Simulation summary

Calculations on post-perovskite CaIrO₃ (-0.5% (001) biaxial strain) with PET-OMat-S (machine-learned potential) yield an energy relative to the unstrained cell of 0.607 meV/atom and a mean in-plane stress, positive in tension of -1.710 GPa.
Calculations on NbWTi₂O₈ (space group Imm2) with revPBE yield a density of states within about 0.4 eV of the Fermi level of 0.596 states/eV per atom.
With DFT-PBE, we obtain for CoMn (space group Pm-3m) a magnetic moment of 2.01 μB/atom.
Calculations on Mg₂GeSiN₄ (space group Pc) with PET-MAD-S 1.6+D3(BJ) (machine-learned potential) yield a shear modulus (Hill average) of 100.9 GPa and a Young's modulus (Hill average) of 252.3 GPa.
With PET-OMAD-S (machine-learned potential), we obtain for WAsBi (space group Pmn21) a shear modulus (Hill average) of 55.30 GPa and a Young's modulus (Hill average) of 142.2 GPa.
With rev-vdW-DF2, we obtain for Ti2SeTe3 (space group P3m1) a volume of 26.9 Å³/atom.
With HSE06@PBE, we obtain for La₂LuNbO₇ (space group Ama2) a calculated band gap of 4.98 eV.
Calculations on a two-dimensional crystal of ordered GaSe₀.₅S₀.₅ with PET-MAD-S 1.6+D3(BJ) (machine-learned potential) yield a lowest optical phonon at the zone centre (negative if imaginary) of 61.85 cm⁻¹.
With PBE+D3, we obtain for a two-dimensional crystal of Sn₃S₄Se₂ (in-plane uniaxial ε = +1.5%, ⊥ shortest lattice translation) an electron affinity of 5.22 eV.
Calculations on ordered Ta₀.₅Nb₀.₅P (space group P6̄m2) with DFT-PBEsol yield a calculated band gap of 0.00 eV.
Calculations on a two-dimensional crystal of HfBiCl (isotropic in-plane strain of +2%) with DFT-r2SCAN (remark: doubtful) yield a work function of 3.82 eV.
With PET-OMat-S (machine-learned potential), we obtain for Co₃Ge₂ (space group P6̄m2) a volume of 13.0 Å³/atom.
With DFT-r2SCAN, we obtain for La₂RuAlO₆ (space group P4/mmm) a density of states within about 0.2 eV of the Fermi level of 0.256 states/eV per atom.
With rev-vdW-DF2, we obtain for TiMo₃Se₄Te₄ (space group Pm) (+2.4% (001) biaxial strain) a lattice constant a of 6.330 Å, a lattice constant b of 3.519 Å, a lattice constant c of 13.06 Å, a density of 6.719 g/cm³, a mean distance to the nearest neighbour of 2.625 Å and a shortest distance from Ti to its first shell of neighbours of 2.533 Å.
Calculations on ordered ZnSe₀.₅Te₀.₅ (space group P3m1) (+1.5% (112̄0) biaxial strain) with DFT-PBE yield a strain normal to the (11-20) plane of -1.043 %.
Calculations on Ti₂Cd (space group I4/mmm) with DFT-PBE yield a density of states within about 0.2 eV of the Fermi level of 0.629 states/eV per atom and a mean Fermi velocity of 2.765 10⁵ m/s.
With DFT-PBEsol, we obtain for ScIn3N4 (space group P3m1) (+0.8% biaxial strain in the (0001) plane) a volume of 15.2 Å³/atom.
Calculations on NbSiC₂ (space group P3m1) with PET-OMat-S (machine-learned potential) (remark: without LO-TO splitting) yield a highest zone-center phonon of 759 cm-1.
With DFT-PBEsol, we obtain for hexagonal ZnTe (space group P6₃mc) (+1.5% (0001) biaxial strain) (remark: doubtful) a mean electronic relative permittivity of 8.869 and a long-wavelength refractive index (mean over directions) of 2.978. In the lab, ZnTe (F-43m) shows a refractive index of 3.1 (300 K, near the band gap, on its long-wavelength side). In the lab, unstrained ZnTe (F-43m) shows an electronic permittivity of 7.3 (optical dielectric constant).
With PBE0+D4, we obtain for ordered Ga₀.₇₅Al₀.₂₅As (space group P4̄m2) (+1% (001) biaxial strain) a calculated smallest direct gap of 2.020 eV. Experimentally, Ga0.75Al0.25As (alloy, F-43m) has a band gap of 1.81 eV (film, 300 K, direct, reflectivity).
With DFT-r2SCAN, we obtain for sulvanite-type Cu3TaS4 (space group P-43m) a hole mass (harmonic mean over directions) of 0.789 m_e.
Calculations on WReS2Te2 (space group P3m1) with optB86b-vdW yield a calculated band gap of 0.00 eV.
Calculations on TiSiO₄ (space group C2) with revPBE yield a formation energy of -2.78 eV/atom.
With DFT-PBEsol, we obtain for ZnC2Se2 (space group Pc) a volume of 15.1 Å³/atom.
With MACE-MPA-0 (machine-learned potential), we obtain for Ag₅Ge₂ (space group R3̄m) an elastic constant C44 of 15.53 GPa, a Poisson's ratio (Hill average) of 0.401, a longitudinal speed of sound in a polycrystal of 3.275 km/s, a transverse speed of sound in a polycrystal of 1.333 km/s and an elastic Debye temperature of 168.5 K.
With GFN1-xTB (tight binding), we obtain for Ga₃Al₃P₄As₂ (space group Pmm2) (uniaxial [010] strain of +1%) an energy relative to the unstrained cell of 0.663 meV/atom and a uniaxial stress, positive in tension of 0.920 GPa.
Calculations on FeCo2Ni (space group P4/mmm) (-1% biaxial strain in the (100) plane) with DFT-PBEsol yield a lattice constant c of 3.468 Å, a density of 9.202 g/cm³, a mean distance to the nearest neighbour of 2.442 Å, a shortest distance from Co to its first shell of neighbours of 2.442 Å, a longest distance from Co to its first shell of neighbours of 2.470 Å and a strain normal to the (100) plane of 1.269 %.
Calculations on SrV₇O₁₂ (space group R3̄) with DFT-r2SCAN yield a magnetic moment of 0.65 μB/atom.
With PBE+U, we obtain for Li₄Mn₅Ni₃O₁₆ (space group Cm) a largest spin moment on one atom of 3.340 μB.
With SCAN, we obtain for BiSe₂ (space group Pa3̄) (remark: doubtful: it includes the strain energy of another functional's geometry) a formation energy of 0.01 eV/atom.
Calculations on Hf2CGe (space group Imm2) (on the lattice of Hf2CSi) with DFT-r2SCAN yield a density of states within about 0.2 eV of the Fermi level of 0.646 states/eV per atom and a mean Fermi velocity of 3.541 10⁵ m/s.
With WC, we obtain for ordered Ta₀.₅Nb₀.₅W₂ (space group F4̄3m) a density of states within about 0.2 eV of the Fermi level of 1.045 states/eV per atom.